crystal; space group; system; theory; remark; result
orthorhombic distrontium silicide; -; neutral vacancy on the strontium sublattice (3-fold site), 24-atom supercell, Sr-rich conditions; LAK; doubtful: it includes the strain energy of another functional's geometry; defect formation energy 2.7 eV
ZrPtNi4; F-43m; -; DFT-PBEsol; -; density of states within about 0.4 eV of the Fermi level 1.144 states/eV per atom
WMoIrAg; Pmm2; neutral vacancy on the silver sublattice (next to 4 Ag, 2 Mo and 6 W), 32-atom supercell; DFT-HSE06; -; density of states within about 0.4 eV of the Fermi level 0.613 states/eV per atom
ordered BaSn0.25Si0.5Ge2.25; Cm; -; DFT-PBEsol; -; "mean distance from Sn to its 5 nearest neighbours 2.842 Å; mean distance from Si to its 5 nearest neighbours 2.654 Å"